Compound	Symmetry	Case	observed	Theory	Remark	Result
barium copper sulfur fluoride (100)	#129	4.0 Å thin film	BaCuSF (P4/nmm): band gap 3.2 eV (298 K, bulk sample, undoped)	DFT-HSE06	-	computed band gap 2.16 eV
RbTl₂InBr₄	#10	neutral Vac_In, vs. pure elements, 32 atoms/cell	-	PET-OMat-S (machine-learned potential)	-	E_form 0.75 eV
CaIr₂Sn₂	#67	Zr_Ca, site fraction 1/6	-	rev-vdW-DF2	doubtful: it includes the strain energy of another functional's geometry	energy of substitution 0.58 eV
LaTaSi₃ (112̄0)	#194	12.4 Å thin film	-	DFT-HSE06	doubtful: it includes the strain energy of another functional's geometry	surface formation energy 1.78 J/m2
Ba₅Ge₂Bi	#140	neutral Baᵢ, simulation box of 32 atoms	-	DFT-HSE06	-	DOS within ~0.4 eV of EF 0.536 states/eV per atom
A15 tungsten	-	-	-	vdW-DF3-opt2	-	DOS within ~0.4 eV of EF 0.417 states/eV per atom
ZrPd6Bi	P4/mmm	neutral Pd-on-Bi antisite, 32-atom cell, from the pure elements	-	DFT (LDA)	doubtful: it includes the strain energy of another functional's geometry	E_form 0.68 eV
Pb₂SnSe₂Te	#164	neutral Vac_Pb, vs. pure elements, 24 atoms/cell	-	WC	doubtful: it includes the strain energy of another functional's geometry	E_form 1.53 eV
ordered Cd₀.₂₅Zn₀.₇₅Te	#8	-	-	DFT-HSE06	-	unit-cell parameter a 14.66 Å; unit-cell edge length b 4.412 Å; lattice parameter c 7.664 Å; theoretical density 5.571 g cm⁻³; ⟨dNN⟩ 2.678 Å; angle between the a and c axes of the conventional cell 99.92 deg
TlCdF₂Br	#99	ultrathin sheet, 1L	-	HSE12s	doubtful	CBM depth below vacuum 1.74 eV
TiSnTe₄	#82	Al_Sn, site fraction 1/5	-	DFT-HSE06	-	energy of substitution -0.04 eV
SrAg4Zn	P-6m2	Pd substituting for Ag (8-fold site), 1 in 24	-	r²SCAN+rVV10	-	energy of substitution -0.66 eV